Simulation summary

Formula  Space group  Method  Remark  Result
Ta8Ti  I4/mmm  r²SCAN  -  g(E_F) 1.42 per eV per atom
Zn2Ca2Sr  Cmmm  r²SCAN  -  mean Bader basin volume V_Bader of Sr 32.2 Å³; mean Bader basin volume V_Bader of Ca 22.6 Å³; mean Bader basin volume V_Bader of Zn 37.4 Å³
RhMo4Zr9  P63/mmc  r²SCAN  -  g(E_F) 0.89 per eV per atom
CuSrAs2  Cmcm  r²SCAN  -  position of the reflectivity dip 420 nm; reflectance at the dip 32 %
ZrYTe4  P2/m  r2SCAN+rVV10  -  average interband contribution to Im(ε) in the 800–2500 nm range 8.0
Cu2LaSi  P63/mmc  r²SCAN  -  total magnetic moment per atom 0.14 μB per atom
Zn10YSr  Pmmm  r²SCAN  -  ε_1 at 633 nm -1.6; Im(ε) at 633 nm 26
CuRhScY  F-43m  r²SCAN  -  shear modulus G 32.6 GPa; Young modulus 88.7 GPa; Poisson's coefficient ν 0.36; density 6.70 g/cm3; bulk modulus of elasticity 105 GPa; universal elastic anisotropy index 0.08
AlZn2Te4  P-42m  r2SCAN+rVV10  -  reflectance at 450 nm 23 %; reflectance at 550 nm 17 %; reflectance at 633 nm 12 %; reflectance at 650 nm 11 %
NbKCsCl6  P-31c  r2SCAN+rVV10  -  electron eff. mass (ab plane) 12 m₀; effective mass of electrons along the crystallographic c axis 12 m₀
Au2PdTi2  Cmcm  r²SCAN  metallic, and in good metals electrons carry most of the heat  Pugh's ratio B/G 3.25; longitudinal sound velocity 4.30 km s⁻¹; shear-wave speed c_s 2.01 km s⁻¹; Debye velocity 2.26 km s⁻¹; Debye temperature θ_D 265 K; κ_L,min 0.72 W/(m K)
C5H10Br2O2  P21/c  r2SCAN+rVV10  -  H–O nearest-neighbor distance 0.98 Å; C–H nearest-neighbor distance 1.09 Å; C–O nearest-neighbor distance 1.42 Å; C–Br nearest-neighbor distance 1.97 Å